Calculated properties

## fluorite-type cobalt disilicide(111) (Fm$\bar{3}$m, cubic), 15.3 Å thick layer
DFT (LDA) results
remark: doubtful: it includes the strain energy of another functional's geometry
surface energy γ: 1.8 J/m^2

## fct iron platinum(110), 7.6 Å thick layer
DFT-PBEsol results
surface energy γ: 2.6 J/m^2

## 4H-Ag (P63/mmc), (0001) surface, 11.9 Å film
SevenNet-0 (machine-learned potential) results
surface energy γ: 0.7 J/m^2
observed: Ag (Fm-3m): mean surface energy 1.14 J/m²

## wurtzite CdS (P63mc), (10-10) surface, 14.6 Å film
DFT-PBEsol results
remark: doubtful: it includes the strain energy of another functional's geometry
surface energy γ: 0.4 J/m^2

## Ga$_{2}$AlP$_{2}$Sb(11$\bar{2}$0) (P3m1, trigonal), 4.1 Å thick layer
DFT-PBEsol results
remark: doubtful: it includes the strain energy of another functional's geometry
surface energy γ: 0.6 J/m^2

## D022 titanium trialuminide(100), 7.6 Å thick layer
DFT-PBEsol results
surface energy γ: 2.0 J/m^2

## MnCrGe$_{2}$(110) (Fm$\bar{3}$m, cubic), 8.2 Å thick layer
DFT (LDA) results
surface energy γ: 1.2 J/m^2

## Nb$_{2}$WMo$_{3}$(010) (Cmm2, orthorhombic), 4.5 Å thick layer
PET-OMat-S (machine-learned potential) results
surface energy γ: 2.6 J/m^2

## Mn$_{2}$GaSi(100) (Pmn2$_{1}$, orthorhombic), 5.8 Å thick layer
DFT-PBE results
surface energy γ: 1.3 J/m^2

## B11 TiAg(100), 5.7 Å thick layer
DFT-r2SCAN results
remark: doubtful: it includes the strain energy of another functional's geometry
surface energy γ: 1.8 J/m^2

## GaAl (Cm), (010) surface, 4.5 Å film
DFT-PBEsol results
surface energy γ: 0.9 J/m^2

## InAl$_{2}$PAs$_{2}$(100) (Imm2, orthorhombic), 8.2 Å thick layer
DFT-PBE results
surface energy γ: 0.6 J/m^2

## B$_{3}$As$_{2}$Sb(11$\bar{2}$0) (P3m1, trigonal), 7.0 Å thick layer
PW91 results
remark: doubtful: it includes the strain energy of another functional's geometry
surface energy γ: 1.2 J/m^2

## BaYbPBr(11$\bar{2}$0) (R3m, rhombohedral), 4.4 Å thick layer
PET-OMat-S (machine-learned potential) results
surface energy γ: 0.5 J/m^2

## δ′-dititanium nitride(001), 4.4 Å thick layer
SevenNet-l3i5 (machine-learned potential) results
surface energy γ: 1.4 J/m^2

## LiGaGe-type lithium zinc antimonide(10$\bar{1}$0), 7.7 Å thick layer
DFT-PBE results
surface energy γ: 0.7 J/m^2

## alpha-Sr$_{2}$VO$_{4}$(001), 12.6 Å thick layer
PET-OMat-S (machine-learned potential) results
surface energy γ: 0.6 J/m^2

## WMo (Cmmm), (100) surface, 9.5 Å film
rev-vdW-DF2 results
remark: doubtful: it includes the strain energy of another functional's geometry
surface energy γ: 3.9 J/m^2

## α-quartz SiO2 (P3221), (0001) surface, 5.5 Å film
PBEsol+D3(BJ) results
remark: doubtful: it includes the strain energy of another functional's geometry
surface energy γ: 2.4 J/m^2
observed: SiO2 (quartz, P3121): mean surface energy 0.78 J/m² (powder)

## Na$_{2}$Li$_{4}$InSb(10$\bar{1}$0) (R$\bar{3}$m, rhombohedral), 5.6 Å thick layer
MACE-MPA-0 (machine-learned potential) results
surface energy γ: 0.5 J/m^2

## MgO (magnesium monoxide), (001) slab, 10.4 Å thick layer
DFT-r2SCAN results
remark: doubtful: it includes the strain energy of another functional's geometry
surface energy γ: 1.1 J/m^2
observed: surface energy 1.2 J/m² ((001) face, extrapolated to 0 K, cleavage or contact angle)

## CoNiSi4 (R-3m), (11-20) surface, 7.5 Å film
DFT-PBEsol results
surface energy γ: 1.8 J/m^2

## PbSnS2 (R-3m), (10-10) surface, 7.3 Å film
MS2 results
remark: doubtful: it includes the strain energy of another functional's geometry
surface energy γ: 0.3 J/m^2

## Hf$_{3}$C$_{2}$N(100) (C2/m, monoclinic), 6.8 Å thick layer
r²SCAN+rVV10 results
remark: doubtful: it includes the strain energy of another functional's geometry
surface energy γ: 2.0 J/m^2